| Compound | Symmetry | Method | Bulk modulus [GPa] |
|---|---|---|---|
| MnNb2Te4 | C2/m, monoclinic | r2SCAN | 60 |
| La2Rh4GeSb3 | P-4m2, tetragonal | r2SCAN | 127 |
| Ni5In | Cmmm, orthorhombic | r2SCAN | 181 |
| ZrTaW4 | F-43m, cubic | r2SCAN | 248 |
| Rh2CuSn2 | Pmma | r2SCAN | 156 |
| La4AsTe2Se | P2/m | r2SCAN+rVV10 | 66 |
| ScFe2GaC | Cmcm, orthorhombic | r2SCAN | 135 |
| Sr4TiRuO8 | Cmmm | r2SCAN | 134 |